Formula, Space group, System, Functional, Remark, Magnetic moment [μB per atom]
ordered VS1.5Se0.5, "P3m1, trigonal", -, rev-vdW-DF2, -, 0.23
TiV2MoO6, "R3, rhombohedral", -, vdW-DF2, doubtful, 0.21
Cr4Al3, "I4/mmm, tetragonal", -1.6% (001) biaxial strain, DFT-PBEsol, -, 0.11
Fe5Sn2Si, "Cmmm, orthorhombic", +1.5% axial strain in the [010] direction, DFT-PBEsol, not the ground state, 0.20